Calculated properties

Co interstitial in a-GeSe2, charge state q = 0, lowest-energy site per supercell, averaged over supercells; r2SCAN+rVV10 on r2SCAN geometries (remark: not checked against measurements; a learned potential made the glass; the guest binds to a flaw of the glass in some cells); insertion energy relative to bulk Co: -0.37 eV; solution energy relative to an isolated Co atom: -5.27 eV
MoSi2-type PdTi2 (I4/mmm); r2SCAN + Boltzmann transport with electron-phonon scattering (remark: this method missed its lab check); electron-phonon resistivity at 295 K along [100]: 13.7 micro-ohm cm; phonon-limited electrical resistivity along c at 295 K: 19.7 micro-ohm cm; resistivity due to phonon scattering at T = 295 K (1/σ_avg, with σ averaged over directions): 15.2 micro-ohm cm; phonon-limited electron mean free path at 295 K, calculated as ρλ divided by the phonon-limited resistivity: 7.31 nm
4H-SiC (P63mc), point defect Al_{C}, most stable configuration of each charge state; HSE06 (remark: the same atoms are lower as another defect; the spin is unsure; not checked against measurements); thermodynamic transition level ε(+1/0) relative to the valence band maximum at a hydrostatic volumetric strain of -1.5%: 1.469 eV; thermodynamic transition level ε(+1/0) relative to the valence band maximum at a hydrostatic volumetric strain of +1.5%: 1.404 eV; thermodynamic transition level ε(+1/0) relative to the valence band maximum under -2% biaxial strain in the (001) plane: 1.536 eV; thermodynamic transition level ε(+1/0) relative to the valence band maximum under +2% biaxial strain in the (001) plane: 1.186 eV; thermodynamic transition level (+1/0) relative to the valence band maximum, uniaxial stress along [100] giving +1% strain, energetically preferred orientation: 1.317 eV
amorphous SiO2 with 4.1 OH/nm², reaction O-[C3H9Si]* + SiH(NMe2)3 → O-SiH(NMe2)2* + [C3H9Si]NMe2 (SiH(NMe2)3 = tris(dimethylamino)silane) at a full inhibitor layer of (dimethylamino)trimethylsilane (bound by SiMe3(NMe2) + H* → SiC3H9* + C2H7N; 2.8 per nm²), lateral cell area 1.45 nm², under 10 Pa of gas; transition-state theory on r2SCAN+rVV10 (remark: not checked against measurements; one patch of a glass that a learned potential made; the slab has a lower form; with estimated vibrations); log10 of the forward prefactor in s⁻¹ at 250 °C, with the adsorbed state as the initial state: 10.9; log10 of the surface reaction rate constant relative to the adsorbed state, k in s⁻¹, T = 250 °C: -15.9
β-Si3N4(0001) with 6.0 NH2 and 6.0 NH per nm², etch step (*N)2SiF2 + NH3(g) → (*N)SiF2(NH2) + *NH (NH3 breaking the Si-N back bond; once the site has reacted with 1 HF; the site also has a dative bond to *NH2), 1.50 nm² cell; RPBE//r2SCAN+rVV10 (remark: not checked against measurements; other bonds change too); reaction energy referenced to the separated reactants: -0.28 eV; E_rxn at the lowest-energy site found, separated reactants → product: -0.36 eV
gaseous GeCl2(NH2)2, name: diaminodichlorogermane; ωB97M-V without VV10//ωB97X-D3(BJ); dipole moment μ: 1.79 D
adsorbed MoBr on tetragonal MoSi2(112) (Si termination, Si precoverage 7.3 nm⁻²), surface cell area 1.24 nm²; rev-vdW-DF2 (remark: the search may have missed a lower arrangement of the layer); q_ads (Bader): -0.14 e; work function change upon adsorption, ΔΦ: 0.27 eV; wavenumber of the stiffest harmonic adsorbate mode: 269 cm⁻¹
gas-phase ion-pair formation e⁻ + Si(nBu)F2 → Si(nBu)F⁺ + F⁻ + e⁻; r2SCAN-D4//ωB97X-D3(BJ) (remark: not checked against measurements); thermochemical threshold at 0 K: 9.80 eV
gaseous ethanol (EtOH), C atom (bonded to 3 H and C), free molecule; r2SCAN ΔSCF on r2SCAN+rVV10 geometries; C 1s photoelectron peak position on a vacuum-referenced binding-energy scale calibrated with one experimental line: 290.73 eV; C 1s XPS peak shift in binding energy, referenced to C with 4 bonded H neighbours in CH4 vapour: -0.11 eV; C 1s BE shift, initial-state part (reference: C bonded to 4 H in gas-phase CH4): 0.23 eV; final-state term of ΔBE(C 1s) vs. gas-phase CH4 (reference C bonded to 4 H): -0.34 eV
reactant complex of the gas-phase oxidative addition Ir(acac) + HCl → IrH(acac)Cl, singlet; acac: acetylacetonate; PW6B95-D3(BJ)//ωB97X-D3(BJ) (remark: not checked against measurements); ΔH(298 K) relative to separated reactants: -86.3 kJ mol⁻¹
bixbyite In2O3, (Hf_{In} + O_{i}) complex, charge +1, on the In site with 6 O at 2.13 to 2.23 Å, atom: O with 1 O at 1.48 Å, 1 Hf at 2.08 Å and 1 In at 2.13 Å, part of the defect; HSE06 ΔSCF on r2SCAN geometries (remark: such values missed their lab check); O 1s core-level binding energy shift from the defect-free crystal: 2.79 eV
gas-phase reaction Cu(dmap)2 → Cu(dmap) + dmap, dmap: 1-dimethylamino-2-propoxide; a collision-limit estimate on ωB97M-V//PBE0-D3(BJ) with Lindemann falloff (remark: not checked against measurements); decadic logarithm of the maximum rate coefficient in s⁻¹ at 300 °C in 100 Pa of N2: -11.0
low-density amorphous InGaZnO4 (5.53 g/cm³), Ga atom (bonded to 4 O at 1.85 to 1.89 Å), melt-quench model no. 2, without defects; r2SCAN with semicore states (remark: such values missed their lab check; a learned potential made the glass); ⁷¹Ga quadrupole coupling constant (C_Q): -11.7 MHz
pseudomorphic In0.5Ga0.5P on GaAs(001), mean line of the regular As atoms inside the GaAs in a stack; r2SCAN ΔSCF on HSE06 geometries (remark: one small model of the interface; the alloy is an ordered stand-in); As 3d XPS chemical shift relative to the free AsH3 molecule (solid referred to the valence band edge of GaAs, molecule to the vacuum level): -8.27 eV
(Sc, P) co-doped anatase TiO2 (1 Sc_Ti + 1 P_Ti in 8 f.u.), minimum-energy configuration among those tried, stress σ = 0, SG Cm, ideal anatase axes a ≤ b; PBEsol on r2SCAN+rVV10 geometries (remark: not checked against measurements); average BEC of Ti along a: 6.81 e; average Born dynamical charge of Ti along b: 5.93 e; Born effective charge along c averaged over all Ti ions: 4.83 e; average BEC of Sc along a: 3.48 e; average Born dynamical charge of Sc along b: 3.83 e; Born effective charge along c averaged over all Sc ions: 5.20 e
gaseous WCl5; ωB97M-V//ωB97X-D3(BJ); spin multiplicity M of the ground electronic state: 2